{"formula": "bare (001) surface of the monoclinic polymorph of ZrO₂", "case": "ordered monolayer of the phosphonic acid C10H6F17O3P (R-PO(OH)2 → RPO3H* + H*, R = 1H,1H,2H,2H-perfluorodecyl, H* on a surface anion), molecular coverage 2.48 nm⁻², 2 per periodic cell", "xc": "BEEF-vdW on rev-vdW-DF2 geometries", "remark": "not checked against measurements; the surface may rebuild to a lower form; protons moved, so the layer isn't quite the equation's product; includes a rearrangement of the surface", "grafting energy per molecule from the vapour onto the ungrafted surface (favourable when negative) [eV]": -3.51}
{"formula": "amorphous In-Ga-Zn-O (In:Ga:Zn = 5:1:6)", "case": "O atom (neighbours Zn at 2.00 Å (which has 4 O), Zn at 2.01 Å (4 O), In at 2.14 Å (6 O), In at 2.34 Å (6 O)), quenched, defect-free, sample ID 6, 1 eV broadening applied, energy calibrant: measured ZnO peak", "xc": "r2SCAN with half a core hole", "remark": "not checked against measurements; a learned potential made the glass", "O K-edge σ_abs at peak 1 of 2 [Mb]": 1.04, "O K-edge XAS peak cross-section (peak 2 of 2) [Mb]": 1.31}